First-principles data

Within PBEsol, Cs3V2CrF12 in Amm2 is found to have a formation energy of -2.85 eV/atom. Within PET-OMat-S (machine-learned potential), Sc2TaNbRu4Si4 in No. 6 is found to have a formation energy of -0.76 eV/atom. Within r2SCAN+D3(BJ), TaSnS4 in No. 10 is found to have a formation energy of -0.86 eV/atom. Within PET-OMat-S (machine-learned potential), a 2D sheet of TiCrBr5Cl is found to have a formation energy of -1.24 eV/atom. Within MACE-MPA-0 (machine-learned potential), GeSiO4 in P-421m is found to have a formation energy of -2.27 eV/atom. A sheet of Bi4SSe5 in C2/m (1 layer) was studied in PET-OMat-S+D3(BJ) (machine-learned potential), where its formation energy equals -0.35 eV/atom. Within PET-OMat-S (machine-learned potential), CoNiSi2 in No. 25 is found to have a formation energy of -0.45 eV/atom. MoGeSi in No. 65 was studied in PBEsol (remark: doubtful: it includes the strain energy of another functional's geometry), where its formation energy equals -0.39 eV/atom.